Calculated properties

1. YPdAuIn [F-43m], neutral Au-on-Pd antisite, 32-atom cell, from the pure elements: MACE-MPA-0 (machine-learned potential) ΔEf 0.15 eV
2. Mg14GaSn [Amm2], neutral Mg vacancy (site 5 of 7), 32-atom cell, from the pure elements: DFT-HSE06 (remark: doubtful: it includes the strain energy of another functional's geometry) ΔEf 0.66 eV
3. Sn3Ti5O [P6_3/mcm], neutral O self-interstitial (O_i), pure-element reservoirs, 36-atom supercell: DFT-PBEsol ΔEf -2.24 eV
4. Al2Ga2InN5 [Imm2], neutral interstitial O (O_i), pure-element reservoirs, 30-atom supercell: DFT-r2SCAN ΔEf 1.22 eV
5. Ga3AsSb2 [Pmm2], neutral As-on-Sb antisite (As_Sb) (site 3 of 3), pure-element reservoirs, 24-atom supercell: DFT-PBEsol ΔEf -0.23 eV
6. SnGe6Se3Te4 [Cm], neutral Ge-on-Se antisite (site 1 of 3), 56-atom cell, from the pure elements: DFT-PBEsol ΔEf 1.41 eV
7. magnesium indium selenide (MgIn2Se4) [P-42m], neutral Mg-site vacancy (V_Mg), pure-element reservoirs, 28-atom supercell: SevenNet-0 (machine-learned potential) ΔEf 3.58 eV
8. Al2Ti6P [P-62m], neutral Ti-site vacancy (V_Ti) (14-fold site), pure-element reservoirs, 54-atom supercell: DFT-r2SCAN ΔEf 2.94 eV
9. NiSrGe2 [R-3m], neutral Ge-site vacancy (V_Ge), pure-element reservoirs, 32-atom supercell: DFT-PBEsol ΔEf 1.60 eV
10. NbS2F2 [P-1], neutral S interstitial, 30-atom cell, from the pure elements: HSE06+D3(BJ) (remark: doubtful: it includes the strain energy of another functional's geometry) ΔEf 1.56 eV
11. Ga8As5Sb3 [P-4], neutral Sb-on-As antisite (Sb_As) (site 1 of 4), pure-element reservoirs, 32-atom supercell: WC (remark: doubtful: it includes the strain energy of another functional's geometry) ΔEf 0.56 eV
12. AlMoNb2C2 [P3m1], neutral C-site vacancy (V_C) (site 4 of 4), pure-element reservoirs, 48-atom supercell: BEEF-vdW (remark: doubtful: it includes the strain energy of another functional's geometry) ΔEf -0.10 eV
13. MgAs2O6 [P-31m], neutral As-site vacancy (V_As), pure-element reservoirs, 27-atom supercell: DFT-PBEsol ΔEf 11.88 eV
14. Co7Ti4Si6 [Im-3m], neutral Co-on-Ti antisite (Co_Ti), pure-element reservoirs, 34-atom supercell: DFT-r2SCAN ΔEf 1.94 eV
15. Ni7Pt2FeMn2 [Cmmm], neutral Mn-site vacancy (V_Mn), pure-element reservoirs, 24-atom supercell: DFT-r2SCAN ΔEf 2.77 eV
16. GaIn3Te2Se2 [R3m], neutral Se-on-Te antisite (Se_Te) (site 1 of 2), pure-element reservoirs, 32-atom supercell: MACE-MPA-0+D3(BJ) (machine-learned potential) ΔEf -0.51 eV
17. In3Ca4 [R-3], neutral Ca-site vacancy (V_Ca) (next to 8 Ca and 6 In), supercell size: 28 atoms, chemical potential limit: In-rich: r2SCAN+SOC (remark: doubtful: it includes the strain energy of another functional's geometry) ΔEf -0.48 eV
18. In3CuAu12 [Amm2], neutral Au-site vacancy (V_Au) (site 1 of 7), pure-element reservoirs, 32-atom supercell: DFT-r2SCAN ΔEf 0.44 eV
19. Nb2CN [Cmc21], neutral N vacancy, 32-atom cell, from the pure elements: DFT (LDA) (remark: doubtful: it includes the strain energy of another functional's geometry) ΔEf 4.66 eV
20. CdSb6S8I4 [P-1], neutral S self-interstitial (S_i), pure-element reservoirs, 38-atom supercell: DFT-HSE06 (remark: doubtful: it includes the strain energy of another functional's geometry) ΔEf 0.97 eV
21. Al3GaPt4La2 [P-4m2], neutral Al-site vacancy (V_Al) (5-fold site), pure-element reservoirs, 40-atom supercell: DFT-PBEsol (remark: doubtful) ΔEf 2.32 eV
22. RuOsSe4 [P2/m], neutral Ru vacancy, 24-atom cell, from the pure elements: DFT-HSE06 (remark: doubtful: it includes the strain energy of another functional's geometry) ΔEf 3.25 eV
23. MoTa4SSe9 [R3m], neutral S-on-Se antisite (S_Se) (site 2 of 9), pure-element reservoirs, 45-atom supercell: HSE06+D3(BJ) (remark: doubtful: it includes the strain energy of another functional's geometry) ΔEf -0.47 eV
24. CuCaAs [P-6m2], neutral As-site vacancy (V_As), pure-element reservoirs, 24-atom supercell: DFT-HSE06 (remark: doubtful: it includes the strain energy of another functional's geometry) ΔEf 3.55 eV
25. NbZrTe4 [P-3m1], neutral Zr-site vacancy (V_Zr), pure-element reservoirs, 24-atom supercell: DFT-r2SCAN (remark: doubtful: it includes the strain energy of another functional's geometry) ΔEf 4.83 eV
26. MgSc2MoO6 [R3], neutral Mg-on-Sc antisite (site 1 of 2), 40-atom cell, from the pure elements: DFT-HSE06 (remark: doubtful: it includes the strain energy of another functional's geometry) ΔEf 2.69 eV
27. AlPd2Sc4 [R-3m], neutral Pd-site vacancy (V_Pd), pure-element reservoirs, 28-atom supercell: DFT-PBEsol ΔEf 2.62 eV
28. Ga6P5Sb [P3m1], neutral Ga-on-P antisite (Ga_P) (site 1 of 5), pure-element reservoirs, 48-atom supercell: r2SCAN+rVV10 (remark: doubtful) ΔEf 1.58 eV
29. Pd6Ag5Sn [P2/m], neutral Pd-on-Ag antisite (next to 2 Ag, 8 Pd and 2 Sn), 24-atom cell, from the pure elements: DFT-r2SCAN ΔEf 0.01 eV
30. InScN2 [P-4m2], neutral interstitial F (F_i), pure-element reservoirs, 32-atom supercell: SevenNet-0 (machine-learned potential) ΔEf -1.68 eV
31. Al3Cu2NiIr2 [Cmm2], neutral interstitial H (H_i), pure-element reservoirs, 32-atom supercell: DFT-HSE06 (remark: doubtful: it includes the strain energy of another functional's geometry) ΔEf 0.34 eV
32. Zn2CdSe2Te [Cm], neutral Se-site vacancy (V_Se) (next to 1 Cd and 3 Zn), pure-element reservoirs, 36-atom supercell: MS0 (remark: doubtful: it includes the strain energy of another functional's geometry) ΔEf 3.18 eV